[PBE0-D3(BJ)] gaseous SnCpCl3: shortest Sn–C bond distance between the central atom and a ligand = 2.167 Å, upper end of the range of central Sn to ligand C distances = 3.588 Å, shortest Sn–Cl bond distance between the central atom and a ligand = 2.301 Å, upper end of the range of central Sn to ligand Cl distances = 2.317 Å, intrinsic atomic orbital charge on the central Sn = 1.28 e, q_Bader(Sn), central atom = 1.92 e